With r²SCAN, we obtain for BiLa2N (100) (space group P4/nmm) (9.5 Å thin film) an ionization energy of 3.04 eV.
With r2SCAN+rVV10, we obtain for a Si substitutional on Bi in BiGeTe3 (space group P21/m) (doped with 25% silicon) a unit-cell edge length a of 7.126 Å, a cell parameter along the b axis of 4.145 Å, a unit-cell parameter c of 10.53 Å, a mean dopant-site bond length (CN = 6) of 2.781 Å and a change in cell volume per atom of -2.332 %.